Computed values

We ran PBE on YInScAlN4 (P2/m) and found that its Hill-averaged shear modulus GH is 99.59 GPa, its polycrystalline Young's modulus (Hill) is 252.8 GPa, its max. Γ phonon freq. (computed cell) is 609.1 cm⁻¹, its isotropic Poisson ratio (VRH) is 0.269, its vL (polycrystal) is 7.385 km s⁻¹ and its isotropic aggregate VS is 4.150 km s⁻¹.
When the (001) face of trirutile magnesium ditantalate (13.8 Å film) is calculated with PBEsol, the E_vac − E_CBM is 4.81 eV.
When the (11-20) face of Y2OTe2 (P-6m2, hexagonal) (6.0 Å film) is calculated with HSE06@PBE, the E_vac − E_CBM is 3.09 eV.
We ran HSE06 on a sheet of GST-124 (R3m, rhombohedral) (2 layers) (remark: doubtful: the gap is so narrow that the bands may be crossed or inverted) and found that its theoretical band-gap energy is 0.07 eV.
We ran PBE+D3(BJ) on iron at the aluminum position in In2AlGaSSe3 (P3m1, trigonal) (1 in 4) and found that its substitution energy E_sub is 1.75 eV.
We ran PBEsol on the (11-20) surface of In2Ga2AlSb5 (R3m) (6.8 Å film) and found that its IP is 4.73 eV.
When a neutral Al-on-Ca antisite in C15 CaAl2 (Fd-3m) (24-atom cell, Al-rich) is calculated with PET-MAD-S 1.6 (machine-learned potential), the E_f is 0.71 eV.
We ran PBE on the (001) face of scheelite-type calcium tungsten oxide (11.5 Å film) and found that its IP is 7.61 eV.
As measured, AlN (P63mc) has an ionisation energy of 9.5 eV (air-exposed epitaxial film, unchanged after sputter and anneal, synchrotron ARUPS). When the (10-10) face of 2H-aluminium nitride (13.5 Å film) is calculated with PBE+D3, the IP is 5.61 eV.
When a neutral titanium vacancy in TiNbN2 (P-6m2, hexagonal) (36-atom cell) is calculated with PBE, the DOS within ~0.4 eV of EF is 0.370 states/eV per atom.
When a neutral sulfur vacancy (site 5 of 7) in Mo3ReS7Te (P3m1, trigonal) (36-atom cell, from the pure elements) is calculated with r2SCAN+D3(BJ), the E_f is 3.30 eV.
We ran PBEsol on the (100) face of MgTaNbO6 (P-42_1m, tetragonal) (4.7 Å film) and found that its E_vac − E_CBM is 4.90 eV.
In the lab, La (A3 (hexagonal), P63/mmc) shows a work function of 3.3 eV (thermionic emission). When the (001) face of fcc lanthanum metal (Fm-3m, cubic) (15.3 Å film) is calculated with PBEsol, the work function Φ is 2.88 eV.
When oxygen at the carbon position in Ti5C2N3 (C2/m, monoclinic) (1 in 6) is calculated with r2SCAN+D3(BJ)-ATM, the substitution energy E_sub is -3.62 eV.
When the (100) face of D022 tantalum trialuminide (7.7 Å film) is calculated with r²SCAN, the surface energy per unit area is 2.18 J m-2.
We ran LDA on the (0001) surface of Cu2ZrP2 (P-3m1) (12.2 Å film) and found that its work function Φ is 4.87 eV.
When the (010) face of TiGeO4 (Cmmm, orthorhombic) (12.9 Å film) is calculated with PBE, the surface energy per unit area is 0.76 J m-2.
We ran optB86b-vdW on BaZn2P2 (I4/mmm) and found that its DOS within ~0.2 eV of EF is 0.039 states/eV per atom.
Experiment gives AlAs (F-43m) an ionisation energy of 6 eV. When the (10-10) face of WZ aluminium arsenide (13.9 Å film) is calculated with LDA, the IP is 5.41 eV.
We ran PBEsol on the (11-20) face of Pb3CdTe4 (R-3m, rhombohedral) (4.5 Å film) and found that its IP is 4.93 eV.
When the (001) face of epsilon-FeSi-type nickel monosilicide (4.5 Å film) is calculated with r²SCAN, the DOS within ~0.2 eV of EF is 0.373 states/eV per atom.
We ran PBE on aluminum at the germanium position in stannite-type Cu2FeGeS4 (1 in 4) (remark: not the ground state) and found that its DOS within ~0.4 eV of EF is 0.358 states/eV per atom, its spin polarization ratio near the Fermi energy is -31.82 %, its total spin moment ms of the cell is 15.97 μ_B and its maximum site-projected spin moment is 3.094 μ_B.
When magnesium at the gallium position in CuPt-ordered In0.5Ga0.5Sb (1 in 7) is calculated with PBEsol, the substitution energy E_sub is -0.01 eV.
When the (110) face of L10-ordered MnGa (15.1 Å film) is calculated with PET-OMat-S (machine-learned potential), the surface energy per unit area is 1.30 J m-2.
We ran AM05 on Ni3Sn2S2 (R-3m) and found that its heat of formation is -0.42 eV per atom.
We ran rSCAN on neutral oxygen at an interstitial site in ordered AlAs0.5P0.5 (P-4m2, tetragonal) (32-atom cell, from the pure elements) (remark: doubtful: it includes the strain energy of another functional's geometry) and found that its E_f is -2.07 eV.
When Rb2Sn2Cl5Br (Cmmm, orthorhombic) is calculated with PET-OMat-S (machine-learned potential), the max. Γ phonon freq. (computed cell) is 219.2 cm⁻¹.
When neutral oxygen at an interstitial site in HfZrS3Se (P3m1, trigonal) (24-atom cell) is calculated with r2SCAN+D3(BJ), the maximum host-atom displacement is 0.943 Å.
We ran PBEsol on the (11-20) face of ordered Mg0.5Zn0.5Se (P3m1, trigonal) (4.1 Å film) and found that its IP is 6.25 eV.
When TiReFeCo (P4mm, tetragonal) is calculated with PET-OMat-S (machine-learned potential), the wavenumber of the lowest-lying optical phonon at the Brillouin zone centre (negative if imaginary) is 144.3 cm⁻¹.
Experimentally, bulk Na3Sb (α, P63/mmc) has a band gap of 1.1 eV. When the (0001) face of Na3As-type trisodium antimonide (9.5 Å film) is calculated with HSE06, the theoretical band-gap energy is 1.16 eV.
When a sheet of ordered In0.5Ga0.5Se (P6_3mc, hexagonal) (2 layers) is calculated with PBE+D3(BJ) (remark: doubtful), the IP is 5.38 eV.